Simulation summary

1. PbSn7Te8 (space group Fm-3m): HSE06 hybrid DFT (remark: without spin-orbit coupling) calculated band gap 0.2 eV
2. Sr2GeO4 (space group I4/mmm): HSE06 hybrid DFT calculated band gap 4.6 eV
3. Mg15OsBr6Cl26 (space group C2/m): HSE06 hybrid DFT calculated band gap 3.8 eV
4. GaHf2TaO8 (space group Imm2): HSE06 hybrid DFT calculated band gap 4.5 eV
5. TiSi2As2SeS (space group Pnma): r2SCAN meta-GGA calculated band gap 0.1 eV
6. CdIBr (space group Pmmn): HSE06 hybrid DFT calculated band gap 2.9 eV
7. Tb3SbSe3 (space group I4132): r2SCAN+rVV10 (remark: 4f levels left out) calculated band gap 0.5 eV
8. La2TiO5 (space group Pnma): HSE06 hybrid DFT calculated band gap 5.1 eV
9. Sr7Pb2B2N4 (space group P4/nmm): HSE06 hybrid DFT calculated band gap 0.0 eV
10. CuZn2AlTe4 (space group I-42m): DD-RSH-CAM with spin-orbit coupling calculated band gap 2.5 eV
11. Cu4TiS4 (space group P-43m): HSE06 hybrid DFT calculated band gap 2.5 eV
12. Ir16Be8Al8H (space group Fmm2), no spin: r2SCAN meta-GGA calculated band gap 0.0 eV
13. Mg2ScO2(BO3) (space group Pbam): HSE06 hybrid DFT calculated band gap 5.6 eV
14. RhNbO4 (space group Pna21): HSEsol calculated band gap 2.7 eV
15. SrZr4N5 (space group R-3m): GGA-PBEsol calculated band gap 0.0 eV
16. Mg4B6O13 (space group I-43m): HSE06 hybrid DFT calculated band gap 6.8 eV
17. V2In2N (space group R-3m), no spin: r2SCAN meta-GGA calculated band gap 0.0 eV
18. Ba7Ca16BeBr48 (space group P31m): r2SCAN0 calculated band gap 6.4 eV
19. PuO2(SO4) (space group P-1): HSE06 hybrid DFT calculated band gap 3.4 eV
20. Mn5OsN2 (space group Cmmm): r2SCAN meta-GGA calculated band gap 0.0 eV
21. K2GaAlTe4 (space group I-42m): G0W0 with spin-orbit coupling calculated band gap 2.3 eV
22. Ba3Ge2H2O6 (space group R-3m): HSE06 hybrid DFT calculated band gap 5.6 eV
23. YAg8Al4 (space group I4/mmm): r2SCAN meta-GGA calculated band gap 0.0 eV
24. K3Sr16Sm5SbAsS22 (space group Cm): r2SCAN+rVV10 (remark: 4f levels left out) calculated band gap 1.5 eV
25. Al15Ti8IrO40 (space group P1): HSE06 hybrid DFT calculated band gap 2.4 eV
26. Fe5Pt4Au (space group P4/mmm): r2SCAN meta-GGA calculated band gap 0.0 eV
27. GaCrSiO5 (space group Pnma): HSE06 hybrid DFT calculated band gap 4.9 eV
28. CoAl3O6 (space group R3), no spin: r2SCAN meta-GGA calculated band gap 2.1 eV
29. Cs6W2O9 (space group Fm-3m): r2SCANh calculated band gap 2.8 eV
30. perovskite YTiO3 (space group Pnma): HSE06 hybrid DFT calculated band gap 2.1 eV; vs measured: band gap 1.0 eV (Mott gap, approximate)
31. Hg9Cd9Zn2Te4S16 (space group P2): r2SCAN+rVV10 calculated band gap 0.5 eV
32. MnCo6B3 (space group P63mc): r2SCAN meta-GGA calculated band gap 0.0 eV